DFT results

1. BiO4S8Sc7 (I4mm): DFT (LDA) (remark: doubtful: it includes the strain energy of another functional's geometry) energy of mixing from Bi2OS2 and Sc2OS2 in the P4/nmm structure 50.03 meV/atom